Simulation summary

Compound & Symmetry & System & Method & Electronic DOS in a window of about ±0.2 eV centered on the Fermi energy [states/eV per atom] & ΔE vs. the undeformed cell [meV/atom] & Shearing stress (τ) [GPa] \\
\hline
MoNbAs2 & No. 187 & +1.2% shear strain between [1-100] and [11-20] & AM05 & 0.705 & 0.516 & 0.833 \\